Calculated properties

- V2Se2BrCl (space group Pm): HSE06+D3(BJ) (remark: doubtful: the cell and its end members may not have kept one structure) ΔH_mix relative to VSeBr (P21/m) and VSeCl (P21/m) 2.635 meV per atom